DFT results

HSE06 gives FrTl2F7 (Cmmm) a calculated maximum bandgap in the neighbourhood of the Fermi energy of 3.749 eV and a calculated HOMO-LUMO energy gap ΔEHL of 3.749 eV. r2SCAN gives a Si-for-As substitution in tetragonal BaTaRuAs₂ (I4̄m2, #119) (1/10 substitution) a near-Fermi-level density of states (DOS, window half-width ≈ 0.4 eV) of 0.451 states/eV per atom. PET-OMat-S (machine-learned potential) predicts that rhombohedral In₃FeIr₄O₁₄ (R3̄m, #166) has an elastic Debye temperature θD of 445.0 K. Measurements on undoped Mg2SiO4 (forsterite, olivine, Pnma) find a band gap of 8.8 eV (approximate). HSE06 predicts that a Pd-for-Si substitution in orthorhombic Mg₂SiO₄ (magnesium orthosilicate) (Cmc2₁, #36) (with 16.7% palladium) has a calculated maximum bandgap in the neighbourhood of the Fermi energy of 3.429 eV and a calculated HOMO-LUMO energy gap ΔEHL of 3.429 eV. PBEsol gives tetragonal Y₃Rh₂In (P4/mmm, #123) a formation enthalpy of -0.72 eV per atom. HSE06 gives a neutral Mn antisite on the Au site in cubic Mn₂AuS₄ (Fd3̄m, #227) (vs. pure elements, 28 atoms/cell) (remark: doubtful: it includes the strain energy of another functional's geometry) a defect formation energy of -2.26 eV. r2SCAN predicts that a Bi-for-Sn substitution in tetragonal SnSi₅C₆ (P4̄m2, #115) (1/4 substitution) has a calculated maximum bandgap in the neighbourhood of the Fermi energy of 1.396 eV and a calculated HOMO-LUMO energy gap ΔEHL of 0.000 eV. HISS predicts that y-yttrium pyrosilicate has a calculated maximum bandgap in the neighbourhood of the Fermi energy of 8.123 eV and a calculated HOMO-LUMO energy gap ΔEHL of 8.123 eV. PBEsol gives orthorhombic MnV₅Co₈Ga₂ (Amm2, #38) (remark: doubtful: it relaxed to a cell whose proportions differ from the given one's by over 8%) a net spin moment of 0.84 μ_B/atom. HSE12 predicts that the rhombohedral KGdTe₂ (112̄0) surface (R3̄m, #166) (8.9 Å thin film) has a largest on-site spin moment of 7.092 Bohr magnetons. r2SCAN gives monoclinic Cu₂MoO₅ (C2/m, #12) a largest on-site spin moment of 0.681 Bohr magnetons. PBEsol predicts that a (100)-oriented slab of PdGa₃ (~8 Å thick, outermost Ga replaced by Al) has an electron work function of 4.10 eV. PBEsol predicts that the (10-10) surface of Au (Fm-3m) (11.1 Å film) has a ⟨dNN⟩ of 2.806 Å, a film thickness t from the outermost nuclear positions of 9.576 Å and a separation of the closest pair of atoms of 2.781 Å. HLE16 predicts that a Ge-for-P substitution (site 2 of 2) in trigonal Ga₅AlP₂As₄ (P3m1, #156) (1/8 substitution) (remark: doubtful: the moment doesn't fit the electron count, so bands are partly filled on this k-mesh) has a total magnetization of the cell of 0.559 Bohr magnetons and a largest on-site spin moment of 0.149 Bohr magnetons. HISS predicts that monoclinic Al₂S₂Se (C2/m, #12) has a calculated band gap Eg of 3.32 eV. PET-MAD-S 1.6 (machine-learned potential) predicts that the (110) surface of MgTiZn2 (Fm-3m) (8.9 Å film) has a surface energy per unit area of 1.29 J m⁻². PBEsol gives cubic Mg₆Ga₂N (Fm3̄m, #225) a min. optical phonon freq. at Γ (imag. as negative) of 79.39 cm-1. vdW-DF3-opt2 predicts that orthorhombic In₃AlSbP₂As (Ima2, #46) has a calculated band gap Eg of 0.00 eV. HSE06 gives the tetragonal Ag₄CuIn (110) surface (P4/mmm, #123) (4.2 Å thin film) an electron work function of 4.28 eV. r2SCAN gives TiCoSn (Pnma) an a of 8.312 Å, a lattice parameter b of 4.095 Å and a unit-cell edge length c of 5.935 Å. SCAN0 predicts that a Gd-for-Bi substitution in hexagonal Bi₂Si₃O₉ (P6₃/m, #176) (1/4 substitution) has a calculated maximum bandgap in the neighbourhood of the Fermi energy of 5.965 eV, a calculated HOMO-LUMO energy gap ΔEHL of 5.965 eV, a total magnetization of the cell of 7 Bohr magnetons and a largest on-site spin moment of 6.861 Bohr magnetons. HSE06 gives a (010)-oriented slab of Hf₂CuGe (roughly 8 angstroms thick, using the ordered phase's crystallographic axes, outermost copper atoms replaced by nickel) a near-Fermi-level density of states (DOS, window half-width ≈ 0.2 eV) of 0.434 states/eV per atom. PBEsol predicts that the CrB-type strontium monogermanide (001) surface (Cmcm, #63) (6.2 Å thin film) has a near-Fermi-level density of states (DOS, window half-width ≈ 0.2 eV) of 1.033 states/eV per atom. HISS predicts that the monoclinic Ba₄Sr₂Ca₃ (010) surface (C2/m, #12) (4.7 Å thin film) (remark: doubtful) has a near-Fermi-level density of states (DOS, window half-width ≈ 0.2 eV) of 1.360 states/eV per atom.